First-principles data

Within RPBE//rev-vdW-DF2, the reaction NH2NH* → NH2N* + H* on Ir(111) (remark: not checked against measurements) is found to have a reaction energy with each species adsorbed separately of 0.08 eV.
Within optB88-vdW//r2SCAN+rVV10, the reaction [C4H7O]* + Hf(NMe2)4 → NMe2* + [C4H7O]Hf(NMe2)3* (Hf(NMe2)4 = tetrakis(dimethylamido)hafnium) at a full inhibitor layer of butanal (bound by butanal → C4H7O* + ½ H2; 3.8 per nm²) on pristine Ru(0001) (surface cell area 1.57 nm²) (remark: not checked against measurements) is found to have a reaction energy before product desorption, relative to the separated reactants of -0.34 eV.
Within r2SCAN+rVV10, the reaction Si-H* + Si2H6 → Si-SiH2(SiH3)* + H2 on Si(110) at 1 ML H coverage (one H on every top-layer Si) (surface cell area 1.25 nm²) (remark: not checked against measurements) is found to have a reaction energy before product desorption, relative to the separated reactants of -0.22 eV, an energy of the separated products relative to the separated reactants of -0.18 eV and a gaseous product desorption energy of 0.04 eV.
Within rev-vdW-DF2//r2SCAN+rVV10, the reaction O-H* + Hf(MeCp)2Me2 → O-Hf(MeCp)2Me* + CH4 (Hf(MeCp)2Me2 = dimethylbis(methylcyclopentadienyl)hafnium) on methylated amorphous SiO2 with 2.8 Si-CH3/nm² and 1.4 OH/nm² (model of SiOCH) (surface cell area 1.45 nm²) (remark: not checked against measurements; one patch of a glass that a learned potential made; the slab may have a lower form) is found to have a reaction energy before product desorption, relative to the separated reactants of -2.67 eV, an energy of the separated products relative to the separated reactants of -2.52 eV and a gaseous product desorption energy of 0.15 eV.
Within rev-vdW-DF2//r2SCAN+rVV10, the reaction O-H* + SiCl4 → O-SiCl3* + HCl on amorphous Al2O3 with 7.2 OH/nm² (surface cell area 1.11 nm²) (remark: not checked against measurements; one patch of a glass that a learned potential made; other bonds change too; the slab has a lower form) is found to have a reaction energy before product desorption, relative to the separated reactants of -1.38 eV, an energy of the separated products relative to the separated reactants of -0.96 eV and a gaseous product desorption energy of 0.42 eV.
the dissociation of adsorbed Si2H6 into adsorbed SiH3SiH2 and H on Si-precovered Mo(110) (10.7 Si atoms per nm²) (supercell area of 1.12 nm²) was studied in RPBE//rev-vdW-DF2 (remark: not checked against measurements), where its reaction energy with each species adsorbed separately equals -1.00 eV.
The reaction SiCl2(g) → SiCl2* (addition to dangling bonds; the Si atom bridges the two sites) at two bonded surface atoms (bare Si and bare C) on 4H-SiC(11-20) with H on all other sites (1.07 nm² supercell) was studied in r2SCAN+rVV10 (remark: not checked against measurements), where its energy of the product relative to the separated reactants equals -2.22 eV.
Within rev-vdW-DF2, the decomposition of adsorbed SiBr2N(CH3)2 to adsorbed SiBrN(CH3)2 and adsorbed Br on the silicon-terminated (10-11) face of hexagonal MoSi2 (remark: not checked against measurements; the surface itself rearranges) is found to have a reaction energy with each species adsorbed separately of -0.79 eV.
the reaction SiH2I2* → SiH2I* + I* on Si-terminated TiSi(210) (axes b < c < a) was studied in rev-vdW-DF2 (remark: not checked against measurements), where its reaction energy with each species adsorbed separately equals -0.34 eV.
the fragmentation of adsorbed SiBrCH3 into CH3 and SiBr adspecies on Si-terminated TaSi2(10-12) was studied in optB88-vdW//rev-vdW-DF2 (remark: not checked against measurements), where its reaction energy with each species adsorbed separately equals -0.23 eV.
Within RPBE//rev-vdW-DF2, the surface reaction N2H4(ads) → 2 NH2(ads) on Rh(111) with NH preadsorbed at a coverage of 4.0 nm⁻² (supercell area of 1.01 nm²) (remark: not checked against measurements) is found to have a reaction energy with each species adsorbed separately of -0.87 eV.
the reaction CH3C(CH)OH* → CH3C(CH)O* + H* on Al/Co-terminated CoAl(110) was studied in r2SCAN+rVV10//rev-vdW-DF2 (remark: not checked against measurements; the slab's lower magnetic state isn't used), where its reaction energy with each species adsorbed separately equals -0.66 eV.